Calculated properties

Ge substituting for Al (5-fold site) in Y3Ag3Al8 (C2/m) (1 in 16) was studied in DFT-LDA (remark: doubtful: it includes the strain energy of another functional's geometry), where its substitutional energy equals 0.02 eV. Within mBEEF, La<sub>2</sub>RuPd (110) (No. 225) (7.5 Å film) (remark: doubtful: it includes the strain energy of another functional's geometry) is found to have an E<sub>surf</sub> of 0.88 J/m^2. NiAg8In5 (Amm2) was studied in r2SCAN meta-GGA, where its average DOS within approximately ±0.4 eV of the Fermi level equals 0.325 states/eV per atom. Zr<sub>5</sub>VRu<sub>4</sub> (101) (No. 123) (12.7 Å film) was studied in r2SCAN meta-GGA (remark: doubtful), where its spin polarization P close to the Fermi level equals -21.15 %. chalcopyrite GaAlAs2 (I-42d) was studied in HSE06 hybrid DFT, where its unit-cell parameter a equals 5.682 angstrom, its c-axis length equals 11.37 angstrom, its crystal density equals 4.460 g/cc, its average distance from each atom to its closest neighbor equals 2.460 angstrom and its minimum distance between any two atoms equals 2.459 angstrom. Ca<sub>3</sub>RhCu (001) (No. 59) (12.9 Å film) was studied in HSE06 hybrid DFT, where its work function Φ equals 3.13 eV. Ti<sub>3</sub>In (110) (No. 225) (4.6 Å film) was studied in DFT (PBEsol) (remark: doubtful: the cells may differ in a second way, such as a distortion that only some of them made, so their differences needn't come from the stated change), where its E<sub>surf</sub> equals 1.59 J/m^2. Pb<sub>3</sub>Sn<sub>2</sub>SeTe<sub>4</sub> (110) (No. 139) (12.6 Å film) was studied in r2SCAN+rVV10, where its E<sub>surf</sub> equals 0.30 J/m^2. Ba<sub>8</sub>Au<sub>2</sub>P (100) (No. 12) (13.2 Å film) was studied in PET-OMAD-S (machine-learned potential), where its E<sub>surf</sub> equals 0.10 J/m^2. Within N12, neutral In on the Ca site (InCa) in CaIn<sub>2</sub>TiO<sub>6</sub> (No. 146) (40-atom cell, from the pure elements) (remark: doubtful: it includes the strain energy of another functional's geometry) is found to have an E<sub>f</sub> of 4.19 eV. Within HSE06 hybrid DFT, ScPtGaAl (No. 36) (remark: doubtful: it includes the strain energy of another functional's geometry) is found to have a formation energy per atom of -1.08 eV per atom. La<sub>2</sub>RhAl<sub>4</sub>Ge<sub>2</sub> (No. 139) was studied in r2SCAN+SOC, where its average DOS within approximately ±0.2 eV of the Fermi level equals 0.422 states/eV per atom.